Simulation summary

Formula & Space group & Method & Intrinsic resistivity at 300 K [uOhm cm] & measured \\
\hline
ZrN & P63/mmc & DFT-PBEsol & 13.9 & ZrN (fcc, Fm-3m): resistivity = 21 μΩ cm \\